1. gaseous Hf(SiMe3)Cl2, name: dichloro(trimethylsilyl)hafnium: ωB97M-V//ωB97X-D3(BJ) (remark: not checked against measurements; a ground state's spin is unsure) adiabatic EA 1.15 eV
2. hexagonal close-packed osmium, DFT-r2SCAN optimised crystal structure: r2SCAN + SOC ballistic conductance per unit area across the (0001) plane 1.37 ×10¹⁵ S/m², ballistic conductance per unit area across the (10-10) plane 1.07 ×10¹⁵ S/m², ballistic conductance per unit area across the (11-20) plane 1.10 ×10¹⁵ S/m², ballistic conductance per unit area across the (10-11) plane 1.28 ×10¹⁵ S/m²
3. the gas-phase reaction Ni(dmap)2 + HF → NiF(dmap) + Hdmap, dmap: 1-dimethylamino-2-propoxo: CCSD(T)//PBE0-D3(BJ) (remark: not checked against measurements; a ground state's spin is unsure) 298 K reaction enthalpy 95.2 kJ/mol
4. bare RuAl(110), N atom (bonded to 2 Ru and Al of the surface) of reacted NF3 (split into N (on Al and Ru) and 3 × F (on Al and Ru)), coverage 1.00 per nm²: r2SCAN on r2SCAN+rVV10 geometries (remark: other products may be lower) Bader charge on N in the ground state -1.06 e, final-state Bader charge of N, including the core-hole charge -1.05 e, core-hole-induced increase in the adsorbate's Bader electron count (overestimates CT) 0.99
5. polar Pca2_1 ZrO2(001) slab between the (111) faces of two palladium electrodes shorted together, 8 cation layers, mismatch taken up by straining the fcc Pd, abrupt interfaces, no domain walls, P = 0 taken at cubic fluorite: r2SCAN+rVV10 (remark: not checked against measurements) electrode ε2 (lower principal value, matched to film, tensile +) -4.4 %, maximum principal strain of the electrode matched to the film (tensile positive) 5.9 %
6. aqueous [Hf(C2O4)(OH)4]²⁻, distorted octahedral, singlet, ligand bound by 2 carboxyl O; ligand, in any protonation state: oxalate: ωB97M-V/SMD//B3LYP-D4 with no outer waters partial charge on Hf from IAO population analysis 1.67 e, intrinsic atomic orbital charge on the oxalate ligand -1.51 e, average intrinsic atomic orbital (IAO) charge per OH ligand -0.54 e, intrinsic atomic orbital (IAO) charge of the most positive hydrogen 0.391 e
7. two-atom system of uncharged Pd and I in free space, lowest-energy state found, classical scattering from the repulsive branch, as a function of c.m. collision energy: scalar-relativistic MP2 (remark: not checked against measurements) momentum-transfer cross section at 100 eV 5.32 Å²
8. m-HfO2(-111) fluorinated to 18.3 F per nm², ligand transfer F* + AlCl(CH3)2 → CH3* + AlFCl(CH3), which hands CH3 to a top Hf atom (originally bonded to 5 F and 3 O), simulation cell with a 1.31 nm² cross-section parallel to the surface: rev-vdW-DF2//r2SCAN+rVV10 (remark: not checked against measurements; other bonds change too; the starting site has a lower form; the surface is metastable, as it has a lower form) reaction energy ΔE = E(separated products) − E(separated reactants) 0.39 eV, reaction energy with products still adsorbed, relative to the separated reactants -0.74 eV, product desorption energy 1.13 eV